DFT results

According to r2SCAN meta-GGA, Nb₅Ga₃ in I4/mcm (remark: the crystal is unstable) has an energy given off on taking up H2 of 1.57 eV per molecule. According to r2SCAN meta-GGA, Nb3Au2 in I4/mmm has an energy given off on taking up H2 of 0.66 eV per molecule and a mass that the first step takes up as H2 of 0.30 %. At the r2SCAN meta-GGA level, Nb₃Ga₂ in P4/mbm shows an energy given off on taking up H2 of 0.25 eV per molecule and a mass that the first step takes up as H2 of 0.96 %. According to r2SCAN meta-GGA, Y₄Si₃ in I4̄3d (remark: the crystal is unstable) has an energy given off on taking up H2 of 2.01 eV per molecule.